Relaxed structures from a DFT study of Zr at the coincidence interface of Mo(110) with Si-terminated 3C-SiC(111)

They can include metastable forms and reference structures, such as a clean host or a free molecule. Learned potentials proposed many of the starting structures, and made any amorphous part.

A slab (C40Mo69Si40Zr, net moment 2.1 μB), relaxed in r2SCAN with the first 32 atoms held:
150
Lattice="-2.7286 7.7175 0 -10.9142 0 0 0 0 34.14" pbc="T T F"
Si -5.492 0.038 13.994
Si -0.035 0.038 13.994
Si -10.912 3.148 14.042
Si -5.455 3.148 14.042
Si -8.202 4.701 14.045
Si -2.745 4.701 14.045
Si -10.917 6.227 13.978
Si -5.46 6.227 13.978
Si -8.182 1.572 14.055
Si -2.725 1.572 14.055
C -7.278 0.025 14.513
C -1.821 0.025 14.513
C -10.006 4.699 14.537
C -4.549 4.699 14.537
C -12.711 6.24 14.628
C -7.254 6.24 14.628
C -7.26 3.145 14.731
C -1.803 3.145 14.731
C -10.028 1.592 14.758
C -4.571 1.592 14.758
Mo -12.339 5.031 16.548
Mo -6.882 5.031 16.548
Mo -11.343 2.441 16.65
Mo -8.581 2.448 16.601
Mo -5.886 2.441 16.65
Mo -3.124 2.448 16.601
Mo -13.046 7.61 16.584
Mo -10.358 7.602 16.65
Mo -7.589 7.61 16.584
Mo -4.901 7.602 16.65
Mo -9.587 5.02 16.657
Mo -4.13 5.02 16.657
Zr -7.283 0.048 4.636
Si -5.477 0.05 6.449
Si -0.033 0.046 6.512
Si -8.258 1.618 6.472
Si -2.789 1.587 6.513
Si -10.969 3.136 6.511
Si -5.532 3.103 6.496
Si -8.253 4.713 6.505
Si -2.786 4.674 6.499
Si -10.981 6.198 6.472
Si -5.515 6.22 6.506
C -1.852 0.044 7.084
C -7.329 0.052 7.109
C -10.058 1.599 7.11
C -4.586 1.592 7.118
C -1.867 3.13 7.093
C -7.339 3.155 7.094
C -10.055 4.674 7.112
C -4.602 4.663 7.072
C -12.784 6.21 7.105
C -7.309 6.229 7.115
Si -7.309 0.048 8.974
Si -1.852 0.046 8.996
Si -10.043 1.594 9.007
Si -4.585 1.594 9.008
Si -7.321 3.138 8.998
Si -1.86 3.132 9.001
Si -10.042 4.679 9.006
Si -4.588 4.673 8.99
Si -12.767 6.219 9
Si -7.306 6.222 9.006
C -9.119 0.052 9.602
C -3.661 0.055 9.609
C -6.403 1.592 9.614
C -0.945 1.59 9.619
C -9.129 3.137 9.625
C -3.67 3.139 9.621
C -11.853 4.671 9.61
C -6.394 4.671 9.608
C -9.118 6.224 9.611
C -3.663 6.217 9.606
Si -9.11 0.049 11.494
Si -3.653 0.05 11.5
Si -6.396 1.593 11.512
Si -0.938 1.593 11.517
Si -9.12 3.139 11.522
Si -3.664 3.141 11.521
Si -11.844 4.675 11.503
Si -6.386 4.674 11.502
Si -9.115 6.219 11.505
Si -3.66 6.216 11.505
C -10.913 0.052 12.109
C -5.456 0.054 12.111
C -8.213 1.604 12.144
C -2.756 1.605 12.144
C -10.937 3.123 12.14
C -5.48 3.123 12.139
C -8.185 4.675 12.132
C -2.728 4.675 12.132
C -10.934 6.219 12.083
C -5.477 6.219 12.083
Mo -9.496 1.161 18.833
Mo -6.761 1.179 18.795
Mo -4.041 1.16 18.834
Mo -1.301 1.177 18.796
Mo -10.439 3.724 18.786
Mo -7.705 3.747 18.822
Mo -4.986 3.725 18.783
Mo -2.247 3.745 18.823
Mo -11.347 6.298 18.822
Mo -8.591 6.312 18.841
Mo -5.893 6.301 18.823
Mo -3.132 6.312 18.837
Mo -8.6 2.449 21.037
Mo -11.336 2.451 21.033
Mo -5.87 2.453 21.047
Mo -3.151 2.456 21.018
Mo -12.23 5.015 21.04
Mo -6.772 5.015 21.032
Mo -4.05 5.035 21.044
Mo -13.141 7.595 21.035
Mo -7.701 7.602 21.037
Mo -9.514 5.036 21.058
Mo -10.419 7.59 21.063
Mo -4.968 7.591 21.059
Mo -1.322 1.172 23.245
Mo -5.878 6.312 23.25
Mo -6.789 1.143 23.288
Mo -9.526 1.174 23.265
Mo -4.064 1.155 23.28
Mo -7.692 3.731 23.279
Mo -4.964 3.724 23.275
Mo -10.417 3.751 23.277
Mo -2.226 3.754 23.263
Mo -11.325 6.336 23.297
Mo -8.587 6.3 23.266
Mo -3.135 6.307 23.258
Mo -10.403 7.572 25.444
Mo -8.565 2.438 25.514
Mo -5.896 2.444 25.537
Mo -3.128 2.437 25.514
Mo -11.331 2.478 25.477
Mo -12.251 5.046 25.549
Mo -9.519 5.034 25.502
Mo -6.813 5.043 25.495
Mo -4.062 5.015 25.489
Mo -13.14 7.608 25.523
Mo -7.704 7.617 25.516
Mo -4.948 7.587 25.48
Mo -3.961 1.179 27.533
Mo -7.662 3.777 27.488
Mo -1.286 1.138 27.649
Mo -9.679 1.308 27.607
Mo -10.43 3.64 27.568
Mo -2.265 3.713 27.573
Mo -4.981 3.772 27.577
Mo -5.772 6.292 27.602
Mo -3.237 6.339 27.631

A slab (C40Mo70Si40Zr, net moment 2 μB), relaxed in r2SCAN with the first 32 atoms held:
151
Lattice="-2.7286 7.7175 0 -10.9142 0 0 0 0 34.14" pbc="T T F"
Si -5.492 0.038 13.994
Si -0.035 0.038 13.994
Si -10.912 3.148 14.042
Si -5.455 3.148 14.042
Si -8.202 4.701 14.045
Si -2.745 4.701 14.045
Si -10.917 6.227 13.978
Si -5.46 6.227 13.978
Si -8.182 1.572 14.055
Si -2.725 1.572 14.055
C -7.278 0.025 14.513
C -1.821 0.025 14.513
C -10.006 4.699 14.537
C -4.549 4.699 14.537
C -12.711 6.24 14.628
C -7.254 6.24 14.628
C -7.26 3.145 14.731
C -1.803 3.145 14.731
C -10.028 1.592 14.758
C -4.571 1.592 14.758
Mo -12.339 5.031 16.548
Mo -6.882 5.031 16.548
Mo -11.343 2.441 16.65
Mo -8.581 2.448 16.601
Mo -5.886 2.441 16.65
Mo -3.124 2.448 16.601
Mo -13.046 7.61 16.584
Mo -10.358 7.602 16.65
Mo -7.589 7.61 16.584
Mo -4.901 7.602 16.65
Mo -9.587 5.02 16.657
Mo -4.13 5.02 16.657
Zr -3.785 3.141 4.551
Si -0.061 0.046 6.487
Si -5.491 0.071 6.526
Si -8.246 1.589 6.496
Si -2.785 1.608 6.457
Si -10.993 3.135 6.532
Si -5.533 3.135 6.482
Si -8.245 4.68 6.495
Si -2.779 4.66 6.456
Si -10.97 6.224 6.491
Si -5.496 6.201 6.519
C -7.314 0.048 7.082
C -1.87 0.051 7.07
C -10.056 1.59 7.086
C -4.6 1.594 7.146
C -7.338 3.134 7.088
C -10.054 4.682 7.089
C -4.597 4.678 7.138
C -12.781 6.22 7.069
C -7.317 6.221 7.083
C -1.854 3.132 7.156
Si -7.309 0.049 8.991
Si -1.857 0.049 8.986
Si -10.048 1.592 8.995
Si -4.584 1.6 9.015
Si -7.32 3.133 8.995
Si -1.861 3.133 9.019
Si -10.045 4.68 8.996
Si -4.581 4.672 9.009
Si -12.77 6.218 8.981
Si -7.306 6.221 8.996
C -9.122 0.051 9.594
C -3.663 0.052 9.607
C -6.405 1.592 9.622
C -0.944 1.585 9.623
C -9.132 3.137 9.615
C -3.67 3.137 9.644
C -11.853 4.677 9.612
C -6.398 4.67 9.609
C -9.117 6.222 9.606
C -3.661 6.223 9.607
Si -9.112 0.049 11.492
Si -3.652 0.048 11.498
Si -6.397 1.594 11.516
Si -0.937 1.59 11.517
Si -9.123 3.14 11.517
Si -3.664 3.14 11.53
Si -11.844 4.678 11.502
Si -6.389 4.674 11.501
Si -9.114 6.218 11.504
Si -3.656 6.219 11.503
C -10.912 0.052 12.113
C -5.456 0.053 12.111
C -8.215 1.604 12.143
C -2.755 1.603 12.148
C -10.938 3.124 12.139
C -5.482 3.123 12.144
C -8.187 4.675 12.132
C -2.727 4.677 12.136
C -10.932 6.222 12.083
C -5.476 6.218 12.083
Mo -9.496 1.16 18.833
Mo -6.761 1.179 18.796
Mo -4.041 1.159 18.834
Mo -1.302 1.177 18.792
Mo -10.441 3.725 18.786
Mo -7.706 3.746 18.821
Mo -4.986 3.727 18.783
Mo -2.249 3.745 18.822
Mo -11.346 6.299 18.824
Mo -8.592 6.312 18.837
Mo -5.893 6.299 18.827
Mo -3.131 6.312 18.839
Mo -8.604 2.45 21.036
Mo -11.334 2.451 21.038
Mo -5.872 2.45 21.038
Mo -3.147 2.45 21.014
Mo -12.229 5.015 21.046
Mo -6.782 5.022 21.03
Mo -13.149 7.593 21.026
Mo -7.702 7.6 21.042
Mo -9.512 5.035 21.053
Mo -4.053 5.028 21.051
Mo -10.423 7.584 21.06
Mo -4.968 7.592 21.059
Mo -1.328 1.166 23.25
Mo -6.786 1.148 23.275
Mo -9.514 1.165 23.275
Mo -4.065 1.155 23.276
Mo -7.694 3.736 23.274
Mo -4.963 3.732 23.255
Mo -2.229 3.745 23.274
Mo -10.42 3.751 23.279
Mo -11.332 6.318 23.285
Mo -8.604 6.298 23.287
Mo -5.882 6.312 23.255
Mo -3.139 6.306 23.256
Mo -8.603 2.449 25.472
Mo -5.892 2.444 25.495
Mo -3.146 2.449 25.511
Mo -11.317 2.457 25.494
Mo -12.246 5.034 25.54
Mo -9.525 5.027 25.523
Mo -6.797 5.027 25.505
Mo -4.064 5.026 25.479
Mo -13.139 7.589 25.504
Mo -10.413 7.59 25.524
Mo -7.691 7.582 25.541
Mo -4.957 7.59 25.48
Mo -1.292 1.119 27.63
Mo -9.601 1.228 27.61
Mo -4.002 1.185 27.569
Mo -6.818 1.296 27.572
Mo -10.394 3.604 27.567
Mo -7.603 3.672 27.614
Mo -2.292 3.716 27.568
Mo -5.001 3.778 27.631
Mo -5.764 6.288 27.633
Mo -3.256 6.33 27.633

A slab (C40Mo69Si40Zr, net moment 1.9 μB), relaxed in r2SCAN with the first 32 atoms held:
150
Lattice="-2.7286 7.7175 0 -10.9142 0 0 0 0 34.14" pbc="T T F"
Si -5.492 0.038 13.994
Si -0.035 0.038 13.994
Si -10.912 3.148 14.042
Si -5.455 3.148 14.042
Si -8.202 4.701 14.045
Si -2.745 4.701 14.045
Si -10.917 6.227 13.978
Si -5.46 6.227 13.978
Si -8.182 1.572 14.055
Si -2.725 1.572 14.055
C -7.278 0.025 14.513
C -1.821 0.025 14.513
C -10.006 4.699 14.537
C -4.549 4.699 14.537
C -12.711 6.24 14.628
C -7.254 6.24 14.628
C -7.26 3.145 14.731
C -1.803 3.145 14.731
C -10.028 1.592 14.758
C -4.571 1.592 14.758
Mo -12.339 5.031 16.548
Mo -6.882 5.031 16.548
Mo -11.343 2.441 16.65
Mo -8.581 2.448 16.601
Mo -5.886 2.441 16.65
Mo -3.124 2.448 16.601
Mo -13.046 7.61 16.584
Mo -10.358 7.602 16.65
Mo -7.589 7.61 16.584
Mo -4.901 7.602 16.65
Mo -9.587 5.02 16.657
Mo -4.13 5.02 16.657
Si -5.511 0.048 6.502
Si -0.054 0.048 6.502
Si -8.242 1.587 6.505
Si -2.785 1.587 6.505
Si -10.97 3.136 6.501
Si -5.512 3.136 6.501
Si -8.239 4.677 6.5
Si -2.782 4.677 6.5
Si -10.966 6.224 6.502
Si -5.509 6.224 6.502
C -7.318 0.047 7.099
C -1.861 0.047 7.099
C -10.051 1.593 7.099
C -4.594 1.593 7.099
C -7.324 3.131 7.096
C -1.867 3.131 7.096
C -10.049 4.68 7.095
C -4.592 4.68 7.095
C -12.776 6.221 7.095
C -7.319 6.221 7.094
Si -7.311 0.047 8.999
Si -1.854 0.047 8.999
Si -10.044 1.594 9.001
Si -4.587 1.594 9.001
Si -7.317 3.132 8.998
Si -1.86 3.132 8.998
Si -10.041 4.679 8.997
Si -4.584 4.679 8.997
Si -12.766 6.221 8.996
Si -7.309 6.221 8.996
C -9.122 0.053 9.606
C -3.665 0.053 9.605
C -6.401 1.59 9.62
C -0.944 1.59 9.62
C -9.128 3.137 9.62
C -3.671 3.137 9.62
C -11.853 4.671 9.606
C -6.395 4.671 9.606
C -9.118 6.221 9.612
C -3.66 6.221 9.612
Si -9.112 0.05 11.498
Si -3.655 0.05 11.498
Si -6.395 1.593 11.516
Si -0.938 1.593 11.516
Si -9.121 3.14 11.52
Si -3.664 3.14 11.52
Si -11.844 4.674 11.501
Si -6.387 4.675 11.5
Si -9.115 6.217 11.507
Si -3.658 6.217 11.507
C -10.914 0.052 12.111
C -5.456 0.053 12.111
C -8.213 1.604 12.144
C -2.756 1.604 12.143
C -10.937 3.124 12.139
C -5.48 3.124 12.139
C -8.185 4.675 12.132
C -2.728 4.674 12.132
C -10.934 6.219 12.082
C -5.477 6.219 12.082
Mo -9.495 1.161 18.834
Mo -6.761 1.178 18.796
Mo -4.041 1.159 18.835
Mo -1.302 1.179 18.791
Mo -10.44 3.727 18.784
Mo -7.705 3.746 18.818
Mo -4.986 3.727 18.783
Mo -2.249 3.745 18.821
Mo -11.347 6.298 18.822
Mo -8.591 6.314 18.836
Mo -5.892 6.299 18.828
Mo -3.132 6.315 18.836
Mo -11.338 2.451 21.039
Mo -8.603 2.45 21.033
Mo -5.87 2.451 21.039
Mo -3.146 2.45 21.02
Mo -12.228 5.02 21.038
Mo -9.51 5.034 21.048
Mo -6.782 5.024 21.032
Mo -13.15 7.594 21.023
Mo -7.701 7.602 21.047
Mo -4.05 5.025 21.055
Mo -10.417 7.587 21.059
Mo -4.968 7.593 21.061
Mo -9.512 1.166 23.265
Mo -6.786 1.152 23.277
Mo -4.063 1.156 23.28
Mo -1.329 1.164 23.253
Mo -7.69 3.738 23.274
Mo -4.965 3.731 23.258
Mo -2.231 3.736 23.283
Mo -10.419 3.753 23.268
Mo -11.33 6.315 23.279
Mo -8.599 6.307 23.291
Mo -5.876 6.312 23.255
Mo -3.143 6.304 23.255
Mo -5.87 2.425 25.519
Mo -11.31 2.458 25.483
Mo -8.607 2.462 25.452
Mo -3.14 2.46 25.507
Mo -12.237 5.037 25.521
Mo -9.523 5.031 25.516
Mo -6.795 5.02 25.489
Mo -4.052 5.031 25.466
Mo -13.132 7.588 25.485
Mo -10.425 7.589 25.518
Mo -7.697 7.566 25.531
Mo -4.977 7.604 25.505
Mo -1.232 1.112 27.626
Mo -9.584 1.231 27.597
Mo -6.923 1.318 27.568
Mo -10.391 3.627 27.553
Mo -7.632 3.714 27.602
Mo -2.284 3.717 27.563
Mo -4.995 3.805 27.634
Mo -5.693 6.212 27.636
Mo -3.201 6.328 27.63
Zr -4.023 1.164 27.912

A slab (C40Mo69Si40Zr, net moment 9.8 μB), relaxed in r2SCAN with the first 32 atoms held:
150
Lattice="-2.7286 7.7175 0 -10.9142 0 0 0 0 34.14" pbc="T T F"
Si -5.492 0.038 13.994
Si -0.035 0.038 13.994
Si -10.912 3.148 14.042
Si -5.455 3.148 14.042
Si -8.202 4.701 14.045
Si -2.745 4.701 14.045
Si -10.917 6.227 13.978
Si -5.46 6.227 13.978
Si -8.182 1.572 14.055
Si -2.725 1.572 14.055
C -7.278 0.025 14.513
C -1.821 0.025 14.513
C -10.006 4.699 14.537
C -4.549 4.699 14.537
C -12.711 6.24 14.628
C -7.254 6.24 14.628
C -7.26 3.145 14.731
C -1.803 3.145 14.731
C -10.028 1.592 14.758
C -4.571 1.592 14.758
Mo -12.339 5.031 16.548
Mo -6.882 5.031 16.548
Mo -11.343 2.441 16.65
Mo -8.581 2.448 16.601
Mo -5.886 2.441 16.65
Mo -3.124 2.448 16.601
Mo -13.046 7.61 16.584
Mo -10.358 7.602 16.65
Mo -7.589 7.61 16.584
Mo -4.901 7.602 16.65
Mo -9.587 5.02 16.657
Mo -4.13 5.02 16.657
Si -5.509 0.048 6.498
Si -0.052 0.048 6.498
Si -8.241 1.59 6.499
Si -2.784 1.59 6.499
Si -10.969 3.135 6.499
Si -5.512 3.135 6.498
Si -8.238 4.677 6.498
Si -2.781 4.677 6.498
Si -10.966 6.221 6.497
Si -5.508 6.221 6.497
C -7.32 0.047 7.096
C -1.863 0.047 7.096
C -10.052 1.593 7.099
C -4.595 1.593 7.099
C -7.323 3.133 7.098
C -1.866 3.133 7.098
C -10.049 4.678 7.096
C -4.592 4.678 7.096
C -12.776 6.221 7.095
C -7.319 6.221 7.095
Si -7.312 0.047 8.998
Si -1.855 0.047 8.998
Si -10.045 1.594 9.001
Si -4.588 1.594 9.001
Si -7.317 3.133 8.999
Si -1.86 3.133 8.999
Si -10.041 4.678 8.998
Si -4.584 4.678 8.998
Si -12.767 6.221 8.997
Si -7.309 6.221 8.997
C -9.122 0.053 9.605
C -3.665 0.053 9.605
C -6.401 1.59 9.618
C -0.944 1.59 9.618
C -9.128 3.137 9.62
C -3.671 3.137 9.62
C -11.852 4.672 9.606
C -6.395 4.672 9.606
C -9.118 6.221 9.61
C -3.661 6.221 9.61
Si -9.112 0.05 11.498
Si -3.654 0.05 11.498
Si -6.395 1.593 11.516
Si -0.938 1.593 11.516
Si -9.121 3.14 11.52
Si -3.664 3.139 11.52
Si -11.844 4.675 11.501
Si -6.387 4.675 11.501
Si -9.115 6.217 11.507
Si -3.658 6.217 11.507
C -10.913 0.052 12.11
C -5.456 0.052 12.11
C -8.213 1.604 12.143
C -2.756 1.604 12.143
C -10.937 3.124 12.138
C -5.48 3.124 12.138
C -8.185 4.675 12.131
C -2.728 4.674 12.131
C -10.934 6.219 12.081
C -5.477 6.219 12.081
Mo -9.495 1.16 18.83
Mo -6.76 1.177 18.791
Mo -4.04 1.16 18.835
Mo -1.302 1.176 18.79
Mo -10.443 3.724 18.785
Mo -7.706 3.745 18.818
Mo -4.986 3.727 18.784
Mo -2.25 3.746 18.82
Mo -11.347 6.298 18.823
Mo -8.592 6.311 18.836
Mo -5.892 6.298 18.826
Mo -3.131 6.313 18.839
Mo -8.605 2.448 21.028
Mo -3.144 2.447 21.016
Mo -11.334 2.453 21.034
Mo -5.872 2.454 21.037
Mo -12.23 5.015 21.045
Mo -6.782 5.023 21.031
Mo -13.155 7.592 21.027
Mo -7.7 7.598 21.039
Mo -9.51 5.035 21.052
Mo -4.054 5.026 21.053
Mo -10.422 7.585 21.057
Mo -4.967 7.591 21.063
Mo -4.962 3.732 23.249
Mo -6.789 1.148 23.264
Mo -9.514 1.165 23.273
Mo -4.069 1.16 23.268
Mo -1.333 1.16 23.26
Mo -10.416 3.743 23.275
Mo -7.69 3.736 23.275
Mo -2.233 3.745 23.28
Mo -11.33 6.315 23.277
Mo -8.605 6.298 23.28
Mo -5.881 6.309 23.255
Mo -3.14 6.304 23.261
Mo -11.311 2.449 25.492
Mo -8.609 2.429 25.465
Mo -5.889 2.44 25.482
Mo -3.143 2.475 25.494
Mo -12.214 5.029 25.525
Mo -9.523 5.022 25.535
Mo -6.813 5.01 25.487
Mo -4.087 5.057 25.527
Mo -13.132 7.574 25.495
Mo -10.407 7.584 25.505
Mo -7.678 7.579 25.523
Mo -4.973 7.606 25.481
Mo -1.322 1.096 27.6
Mo -9.592 1.208 27.607
Mo -6.815 1.245 27.564
Mo -4.027 1.297 27.578
Mo -10.383 3.588 27.58
Mo -7.604 3.6 27.617
Mo -4.993 3.738 27.627
Mo -2.241 3.731 27.577
Mo -3.134 6.26 27.575
Zr -5.999 6.33 27.905

A slab (C40Mo69Si40Zr, net moment 9.8 μB), relaxed in r2SCAN with the first 32 atoms held:
150
Lattice="-2.7286 7.7175 0 -10.9142 0 0 0 0 34.14" pbc="T T F"
Si -5.492 0.038 13.994
Si -0.035 0.038 13.994
Si -10.912 3.148 14.042
Si -5.455 3.148 14.042
Si -8.202 4.701 14.045
Si -2.745 4.701 14.045
Si -10.917 6.227 13.978
Si -5.46 6.227 13.978
Si -8.182 1.572 14.055
Si -2.725 1.572 14.055
C -7.278 0.025 14.513
C -1.821 0.025 14.513
C -10.006 4.699 14.537
C -4.549 4.699 14.537
C -12.711 6.24 14.628
C -7.254 6.24 14.628
C -7.26 3.145 14.731
C -1.803 3.145 14.731
C -10.028 1.592 14.758
C -4.571 1.592 14.758
Mo -12.339 5.031 16.548
Mo -6.882 5.031 16.548
Mo -11.343 2.441 16.65
Mo -8.581 2.448 16.601
Mo -5.886 2.441 16.65
Mo -3.124 2.448 16.601
Mo -13.046 7.61 16.584
Mo -10.358 7.602 16.65
Mo -7.589 7.61 16.584
Mo -4.901 7.602 16.65
Mo -9.587 5.02 16.657
Mo -4.13 5.02 16.657
Si -5.509 0.048 6.498
Si -0.052 0.048 6.498
Si -8.241 1.59 6.499
Si -2.784 1.59 6.499
Si -10.969 3.135 6.498
Si -5.512 3.135 6.498
Si -8.239 4.677 6.498
Si -2.781 4.677 6.498
Si -10.966 6.221 6.496
Si -5.508 6.221 6.496
C -7.32 0.047 7.096
C -1.863 0.047 7.096
C -10.052 1.593 7.099
C -4.595 1.593 7.099
C -7.324 3.133 7.097
C -1.866 3.133 7.097
C -10.049 4.678 7.096
C -4.592 4.678 7.096
C -12.776 6.222 7.094
C -7.319 6.222 7.094
Si -7.312 0.047 8.997
Si -1.855 0.047 8.997
Si -10.045 1.594 9.001
Si -4.588 1.594 9.001
Si -7.317 3.133 8.999
Si -1.86 3.133 8.999
Si -10.041 4.678 8.998
Si -4.584 4.678 8.998
Si -12.767 6.221 8.997
Si -7.31 6.221 8.996
C -9.122 0.054 9.605
C -3.665 0.054 9.604
C -6.402 1.59 9.618
C -0.944 1.59 9.618
C -9.128 3.137 9.62
C -3.671 3.137 9.62
C -11.853 4.672 9.606
C -6.395 4.672 9.605
C -9.118 6.221 9.61
C -3.661 6.221 9.61
Si -3.654 0.05 11.498
Si -9.112 0.05 11.498
Si -6.395 1.593 11.515
Si -0.938 1.593 11.515
Si -9.121 3.14 11.52
Si -3.664 3.14 11.52
Si -11.844 4.675 11.501
Si -6.387 4.675 11.5
Si -9.115 6.217 11.507
Si -3.658 6.217 11.507
C -10.913 0.053 12.11
C -5.456 0.052 12.11
C -8.213 1.605 12.143
C -2.756 1.604 12.143
C -10.937 3.124 12.138
C -5.48 3.124 12.138
C -8.185 4.675 12.131
C -2.728 4.675 12.131
C -10.934 6.219 12.081
C -5.477 6.219 12.081
Mo -9.498 1.159 18.834
Mo -6.762 1.178 18.794
Mo -4.041 1.16 18.833
Mo -1.302 1.177 18.793
Mo -10.441 3.723 18.784
Mo -7.706 3.746 18.821
Mo -4.987 3.725 18.781
Mo -2.248 3.745 18.82
Mo -11.348 6.297 18.822
Mo -8.592 6.311 18.838
Mo -5.894 6.3 18.822
Mo -3.133 6.31 18.837
Mo -11.336 2.452 21.037
Mo -8.604 2.451 21.035
Mo -5.873 2.453 21.043
Mo -3.15 2.451 21.017
Mo -12.229 5.015 21.042
Mo -6.778 5.016 21.034
Mo -4.049 5.033 21.045
Mo -13.145 7.599 21.026
Mo -7.702 7.598 21.038
Mo -9.515 5.033 21.055
Mo -10.421 7.587 21.062
Mo -4.966 7.59 21.056
Mo -1.325 1.167 23.247
Mo -5.879 6.307 23.25
Mo -6.789 1.149 23.265
Mo -9.521 1.169 23.27
Mo -4.058 1.152 23.27
Mo -10.413 3.748 23.288
Mo -7.699 3.734 23.279
Mo -4.97 3.723 23.269
Mo -2.23 3.747 23.273
Mo -11.335 6.323 23.284
Mo -8.594 6.296 23.275
Mo -3.142 6.3 23.259
Mo -8.558 2.44 25.524
Mo -5.876 2.448 25.481
Mo -11.318 2.468 25.489
Mo -3.131 2.458 25.498
Mo -12.249 5.042 25.541
Mo -9.525 5.036 25.526
Mo -6.803 5.033 25.502
Mo -4.067 5.031 25.478
Mo -13.148 7.596 25.502
Mo -10.416 7.563 25.468
Mo -7.7 7.597 25.518
Mo -4.957 7.587 25.472
Mo -1.301 1.131 27.628
Mo -9.645 1.243 27.6
Mo -3.954 1.19 27.565
Mo -10.4 3.633 27.575
Mo -7.659 3.734 27.583
Mo -5.048 3.74 27.608
Mo -2.284 3.734 27.565
Mo -5.783 6.3 27.629
Mo -3.262 6.323 27.625
Zr -6.739 1.024 27.836

A slab (C40Mo70Si40Zr, net moment 6 μB), relaxed in r2SCAN with the first 32 atoms held:
151
Lattice="-2.7286 7.7175 0 -10.9142 0 0 0 0 34.14" pbc="T T F"
Si -5.492 0.038 13.994
Si -0.035 0.038 13.994
Si -10.912 3.148 14.042
Si -5.455 3.148 14.042
Si -8.202 4.701 14.045
Si -2.745 4.701 14.045
Si -10.917 6.227 13.978
Si -5.46 6.227 13.978
Si -8.182 1.572 14.055
Si -2.725 1.572 14.055
C -7.278 0.025 14.513
C -1.821 0.025 14.513
C -10.006 4.699 14.537
C -4.549 4.699 14.537
C -12.711 6.24 14.628
C -7.254 6.24 14.628
C -7.26 3.145 14.731
C -1.803 3.145 14.731
C -10.028 1.592 14.758
C -4.571 1.592 14.758
Mo -12.339 5.031 16.548
Mo -6.882 5.031 16.548
Mo -11.343 2.441 16.65
Mo -8.581 2.448 16.601
Mo -5.886 2.441 16.65
Mo -3.124 2.448 16.601
Mo -13.046 7.61 16.584
Mo -10.358 7.602 16.65
Mo -7.589 7.61 16.584
Mo -4.901 7.602 16.65
Mo -9.587 5.02 16.657
Mo -4.13 5.02 16.657
Zr -12.739 6.202 4.634
Si -5.51 0.051 6.509
Si -0.069 0.073 6.472
Si -8.255 1.564 6.5
Si -2.786 1.59 6.511
Si -5.519 3.132 6.505
Si -10.984 3.175 6.496
Si -8.241 4.672 6.508
Si -2.798 4.654 6.468
Si -10.936 6.222 6.454
Si -5.496 6.217 6.507
C -7.309 0.045 7.113
C -1.871 0.051 7.103
C -10.067 1.616 7.089
C -4.596 1.594 7.102
C -7.333 3.118 7.085
C -1.873 3.128 7.111
C -10.037 4.686 7.116
C -4.601 4.667 7.107
C -12.786 6.227 7.11
C -7.313 6.219 7.087
Si -7.309 0.046 9.003
Si -1.854 0.047 9.001
Si -10.049 1.599 8.995
Si -4.588 1.594 9.007
Si -7.321 3.128 8.999
Si -1.861 3.134 9.005
Si -10.038 4.68 9.006
Si -4.585 4.676 9.002
Si -12.765 6.221 8.973
Si -7.309 6.22 8.998
C -9.124 0.055 9.599
C -3.665 0.053 9.607
C -6.401 1.591 9.623
C -0.945 1.59 9.621
C -9.129 3.136 9.623
C -3.672 3.136 9.625
C -11.852 4.674 9.607
C -6.398 4.669 9.605
C -9.115 6.222 9.616
C -3.659 6.219 9.607
Si -3.655 0.049 11.499
Si -9.113 0.05 11.492
Si -6.395 1.594 11.518
Si -0.936 1.592 11.517
Si -9.121 3.138 11.521
Si -3.664 3.14 11.523
Si -11.844 4.676 11.499
Si -6.388 4.674 11.501
Si -9.114 6.218 11.509
Si -3.656 6.216 11.503
C -10.913 0.052 12.111
C -5.456 0.053 12.113
C -8.213 1.604 12.144
C -2.756 1.604 12.144
C -10.937 3.124 12.14
C -5.48 3.124 12.141
C -8.185 4.674 12.133
C -2.728 4.675 12.133
C -10.934 6.221 12.082
C -5.476 6.218 12.081
Mo -9.496 1.16 18.833
Mo -6.761 1.178 18.796
Mo -4.041 1.159 18.834
Mo -1.302 1.177 18.792
Mo -10.442 3.725 18.786
Mo -7.706 3.746 18.821
Mo -4.986 3.726 18.782
Mo -2.249 3.745 18.822
Mo -11.346 6.299 18.824
Mo -8.592 6.313 18.837
Mo -5.893 6.299 18.827
Mo -3.131 6.312 18.839
Mo -8.604 2.45 21.036
Mo -11.334 2.451 21.037
Mo -5.872 2.45 21.038
Mo -3.147 2.45 21.014
Mo -12.229 5.015 21.046
Mo -6.782 5.022 21.029
Mo -13.149 7.593 21.026
Mo -7.702 7.6 21.042
Mo -9.512 5.035 21.053
Mo -4.053 5.028 21.052
Mo -10.423 7.584 21.06
Mo -4.968 7.592 21.059
Mo -6.786 1.148 23.275
Mo -9.514 1.165 23.275
Mo -4.065 1.155 23.276
Mo -1.327 1.166 23.25
Mo -7.694 3.735 23.274
Mo -4.963 3.732 23.254
Mo -2.228 3.745 23.274
Mo -10.419 3.751 23.279
Mo -11.332 6.318 23.285
Mo -8.604 6.298 23.287
Mo -5.883 6.311 23.254
Mo -3.139 6.305 23.256
Mo -8.602 2.449 25.471
Mo -5.891 2.444 25.494
Mo -3.146 2.45 25.511
Mo -11.316 2.456 25.495
Mo -12.246 5.034 25.541
Mo -9.523 5.027 25.524
Mo -6.797 5.028 25.504
Mo -4.064 5.026 25.478
Mo -13.139 7.589 25.504
Mo -10.412 7.589 25.523
Mo -7.69 7.583 25.54
Mo -4.957 7.59 25.479
Mo -1.293 1.119 27.631
Mo -9.6 1.225 27.612
Mo -4 1.183 27.568
Mo -6.817 1.296 27.571
Mo -10.391 3.601 27.569
Mo -7.604 3.672 27.612
Mo -2.293 3.716 27.569
Mo -5.001 3.778 27.63
Mo -5.764 6.287 27.634
Mo -3.256 6.33 27.634
